First-principles data

tetragonal ordered InP0.4As0.6 (I-4m2)
functional: DFT (r2SCAN)
hole mass (harmonic mean over directions): 0.085 m_e

trigonal ordered MgS0.25Te0.75 (P3m1)
functional: MS1
hole mass (harmonic mean over directions): 0.583 m_e

Cd3ZnTe3S (Pmm2)
functional: rSCAN
hole mass (harmonic mean over directions): 0.489 m_e

monoclinic CaZnTeO5 (C2/c)
functional: EV93
hole mass (harmonic mean over directions): 1.977 m_e

rhombohedral Ba2AuO2Br (R-3m)
functional: hybrid DFT (HSE06)
remark: doubtful
hole mass (harmonic mean over directions): 4.360 m_e

trigonal Ba3Sc3Ge2SbO14 (P321)
functional: DFT (PBEsol)
hole mass (harmonic mean over directions): 4.134 m_e

Mg2CdZn2Te5 (I-4m2)
functional: r²SCAN+D4
hole mass (harmonic mean over directions): 0.355 m_e

K2PbSnCl6 (R3)
functional: DFT (r2SCAN)
hole mass (harmonic mean over directions): 0.676 m_e

ScIn3O6 (Pmn21)
functional: DFT (PBEsol)
remark: doubtful
hole mass (harmonic mean over directions): 3.996 m_e

MgZn3STeSe2 (Pmm2)
functional: GLLB-SC
remark: doubtful
hole mass (harmonic mean over directions): 0.601 m_e

K4CdAs2 (R-3m)
functional: WC
hole mass (harmonic mean over directions): 1.788 m_e

triclinic Ag4Sn2Se3STe2 (P1)
functional: hybrid DFT (HSE06)
hole mass (harmonic mean over directions): 0.249 m_e
energy of mixing from Ag2SnSe2Te and Ag2SnS2Te in the Cmc21 structure: 0.117 meV/atom

orthorhombic In2TaAsO8 (Cmmm)
functional: N12
hole mass (harmonic mean over directions): 2.067 m_e

trigonal SrPb2Te3 (P-3m1)
functional: rSCAN
hole mass (harmonic mean over directions): 0.264 m_e

tetragonal BeHgGeTe4 (I-4)
functional: mBJ
hole mass (harmonic mean over directions): 0.237 m_e

tetragonal IrPO4 (I41md)
functional: rMS-RPBEl
hole mass (harmonic mean over directions): 1.987 m_e

orthorhombic ScGaAl2N4 (Pmm2)
functional: vdW-DF2
remark: doubtful
hole mass (harmonic mean over directions): 0.961 m_e

rhombohedral Ge4SF6 (R3)
functional: mTASK
hole mass (harmonic mean over directions): 1.377 m_e

monoclinic Cu2HgSiS4 (Pc)
functional: N12
hole mass (harmonic mean over directions): 0.656 m_e

rhombohedral ScAuTe2 (R-3m)
functional: BLYP
hole mass (harmonic mean over directions): 0.291 m_e

PbHgTeSe (Cm)
functional: DFT (r2SCAN)
hole mass (harmonic mean over directions): 0.496 m_e

orthorhombic Al3NPAs (Imm2)
functional: DFT (r2SCAN)
remark: doubtful
hole mass (harmonic mean over directions): 0.371 m_e

trigonal ordered Ga0.5Al0.5N (P3m1), P = 6 GPa
functional: DFT-LDA
hole mass (harmonic mean over directions): 0.769 m_e

monoclinic Cs3RbPd2Te4 (C2)
functional: DFT (PBEsol)
hole mass (harmonic mean over directions): 0.625 m_e
highest zone-centre vibration of the computed cell: 200.7 cm⁻¹
energy of mixing from Cs2PdTe2 and Rb2PdTe2 in the Immm structure: 2.197 meV/atom

Ca4TiSiO8 (Cmmm)
functional: PBEsol+U
remark: doubtful
hole mass (harmonic mean over directions): 1.314 m_e

trigonal Hf4Se4TeS3 (P3m1)
functional: r²SCAN+D3(BJ)
hole mass (harmonic mean over directions): 0.280 m_e
highest zone-centre vibration of the computed cell: 301.2 cm⁻¹
energy of mixing from HfSeTe and HfSeS in the P3m1 structure: 8.012 meV/atom

TlHI2 (C2/c)
functional: DFT-LDA
remark: doubtful
hole mass (harmonic mean over directions): 0.677 m_e

orthorhombic In2Ga2AlN5 (Imm2)
functional: DFT (PBEsol)
hole mass (harmonic mean over directions): 0.888 m_e
shear modulus (Hill average): 80.89 GPa
Young's modulus (Hill average): 208.4 GPa
Poisson's ratio (Hill average): 0.288
Vickers hardness (empirical estimate): 12.21 GPa

monoclinic ordered PtSe0.75S1.25 (Pm)
functional: r²SCAN+D3(BJ)
hole mass (harmonic mean over directions): 1.326 m_e
shear modulus (Hill average): 27.39 GPa
Young's modulus (Hill average): 69.00 GPa
highest zone-centre vibration of the computed cell: 346.0 cm⁻¹
energy of mixing from PtS2 and PtSe2 in the R-3m structure: 5.052 meV/atom
Poisson's ratio (Hill average): 0.260

half-Heusler HfPtGe (F-43m)
functional: DFT (PBEsol)
hole mass (harmonic mean over directions): 0.326 m_e
shear modulus (Hill average): 65.22 GPa
Young's modulus (Hill average): 172.7 GPa
elastic constant C11: 225.4 GPa
elastic constant C12: 133.2 GPa

tetragonal Ag2SbAlS4 (I-4)
functional: DFT (PBEsol)
hole mass (harmonic mean over directions): 0.676 m_e

Mg2Cd2SeS3 (Imm2)
functional: DFT (PBEsol)
hole mass (harmonic mean over directions): 0.421 m_e
shear modulus (Hill average): 41.93 GPa
Young's modulus (Hill average): 106.6 GPa
highest zone-centre vibration of the computed cell: 278.8 cm⁻¹
energy of mixing from MgCdS2 and MgCdSe2 in the I41/amd structure: 10.31 meV/atom
Poisson's ratio (Hill average): 0.271